crystal, symmetry, functional, magnetic moment [μB per atom]
LiAlGeSi6As2, "P3m1, trigonal", r²SCAN, 0.00
Al2GeV2O10, "Cmcm, orthorhombic", r2SCAN+U, 0.00